Computed values

formula; system; theory; remark; Σq_IAO(outer H2O) [e]
aqueous-phase [Sb(C6H4O2)(OH)4]−; "octahedral, singlet, ligand bound by 2 phenolic O; ligand, in any protonation state: catecholate"; ωB97M-V/SMD//B3LYP-D4 with 12 explicit outer waters; -; -0.23
uncharged aqueous species [Ba(C2H6O7P2)(H2O)7]; "tricapped trigonal prismatic, singlet, ligand bound by 2 phosphoryl O, protonated at alcohol O and phosphoryl O ×2; ligand, in any protonation state: 1-hydroxyethane-1,1-diphosphonate"; ωB97M-V/SMD//B3LYP-D4 with 12 explicit outer waters; -; -0.03
aqueous [Ta(H3SiO4)2(OH)4]⁻; "octahedral, singlet, ligand bound by 2 O, protonated at O ×6; ligand, in any protonation state: silicate"; ωB97M-V/SMD//B3LYP-D4 with 12 explicit outer waters; -; 0.12
monocation [Ti(C6H4O2)(H2O)4]⁺ in water solution; "octahedral, doublet, ligand bound by 2 phenolic O; ligand, in any protonation state: catecholate"; ωB97M-V/SMD//B3LYP-D4 with 12 explicit outer waters; -; 0.36
monocation [Sc(C2H4NO2)2(H2O)3]⁺ in water solution; "capped octahedral, singlet, ligand bound by 2 amine N and 2 carboxyl O; ligand, in any protonation state: glycinate"; ωB97M-V/SMD//B3LYP-D4 with 12 explicit outer waters; -; 0.29
[Rh(C2H4NO2)(H2O)4]²⁺ dissolved in water; "octahedral, singlet, ligand bound by 1 amine N and 1 carboxyl O; ligand, in any protonation state: glycinate"; ωB97M-V/SMD//B3LYP-D4 with 12 explicit outer waters; a structure keeps a stray imaginary mode; 0.61
uncharged aqueous species [Ge(C6H5O)(OH)3(H2O)]; "trigonal bipyramidal, singlet, ligand bound by 1 phenolic O; ligand, in any protonation state: phenolate"; ωB97M-V/SMD//B3LYP-D4 with 12 explicit outer waters; -; 0.06
aqueous [Sb(C2H3O2)2(OH)(H2O)]; "seesaw, singlet, ligand bound by 2 carboxyl O; ligand, in any protonation state: acetate"; ωB97M-V/SMD//B3LYP-D4 with 12 explicit outer waters; -; -0.06